GeTeSe (P21/m) by G0W0@HSE06 with spin-orbit coupling -> signed inversion gap at the G0W0 level (negative when bands are inverted) -0.67 eV, G0W0 class margin 0.67 eV
GeSe (R-3m) by G0W0@HSE06 with spin-orbit coupling -> signed inversion gap at the G0W0 level (negative when bands are inverted) 0.58 eV, G0W0 class margin 0.58 eV
WSe2 (Pnma), start: HSE06 by G0W0@HSE06 with spin-orbit coupling -> signed inversion gap at the G0W0 level (negative when bands are inverted) -1.54 eV
Sb2S (P-3m1) by G0W0@HSE06 with spin-orbit coupling -> signed inversion gap at the G0W0 level (negative when bands are inverted) -1.36 eV, G0W0 class margin 0.74 eV
BaSn<sub>2</sub>As<sub>2</sub> (P6<sub>3</sub>/mmc) by G0W0@HSE06 with spin-orbit coupling -> signed inversion gap at the G0W0 level (negative when bands are inverted) -0.07 eV, G0W0 class margin 0.07 eV
rhombohedral Sb (R-3m) by G0W0@HSE06 with spin-orbit coupling -> signed inversion gap at the G0W0 level (negative when bands are inverted) -1.60 eV, G0W0 class margin 0.38 eV, persistent inversion energy in the single-shot GW approximation 0.00 eV
rhombohedral Sb<sub>2</sub>Te<sub>3</sub> by G0W0@HSE06 with spin-orbit coupling -> signed inversion gap at the G0W0 level (negative when bands are inverted) -0.18 eV, G0W0 class margin 0.18 eV
LiGe (R-3m) by G0W0@HSE06 with spin-orbit coupling -> signed inversion gap at the G0W0 level (negative when bands are inverted) -0.97 eV, G0W0 class margin 0.97 eV, persistent inversion energy in the single-shot GW approximation -0.97 eV
CdZnGe<sub>2</sub>As<sub>4</sub> (I-4) by G0W0@HSE06 with spin-orbit coupling -> signed inversion gap at the G0W0 level (negative when bands are inverted) 0.76 eV, G0W0 class margin 0.76 eV, persistent inversion energy in the single-shot GW approximation 0.76 eV
SiAs<sub>2</sub>Te<sub>4</sub> (R-3m) by G0W0@HSE06 with spin-orbit coupling -> signed inversion gap at the G0W0 level (negative when bands are inverted) 0.00 eV, G0W0 class margin 0.00 eV, persistent inversion energy in the single-shot GW approximation 0.00 eV
Bi6Po2Te4Se3 (C2/m) by G0W0@HSE06 with spin-orbit coupling -> signed inversion gap at the G0W0 level (negative when bands are inverted) -0.52 eV, G0W0 class margin 0.28 eV, persistent inversion energy in the single-shot GW approximation -0.28 eV
Sb<sub>4</sub>Te<sub>2</sub>S (R-3m) by G0W0@HSE06 with spin-orbit coupling -> signed inversion gap at the G0W0 level (negative when bands are inverted) -1.02 eV, G0W0 class margin 1.00 eV, persistent inversion energy in the single-shot GW approximation 0.00 eV
MgHfPt<sub>2</sub>Sb<sub>2</sub> (R3m) by G0W0@HSE06 with spin-orbit coupling -> signed inversion gap at the G0W0 level (negative when bands are inverted) -0.33 eV, G0W0 class margin 0.33 eV
NaHgAs (F-43m) by G0W0@HSE06 with spin-orbit coupling -> signed inversion gap at the G0W0 level (negative when bands are inverted) -1.32 eV, G0W0 class margin 0.29 eV, persistent inversion energy in the single-shot GW approximation 0.00 eV
Sn<sub>2</sub>Sb<sub>2</sub>Se<sub>5</sub> (P-3m1) by G0W0@HSE06 with spin-orbit coupling -> signed inversion gap at the G0W0 level (negative when bands are inverted) 0.27 eV, G0W0 class margin 0.27 eV, persistent inversion energy in the single-shot GW approximation 0.27 eV
Bi<sub>2</sub>Te (P-3m1) by G0W0@HSE06 with spin-orbit coupling -> signed inversion gap at the G0W0 level (negative when bands are inverted) -0.79 eV, G0W0 class margin 0.02 eV, persistent inversion energy in the single-shot GW approximation -0.02 eV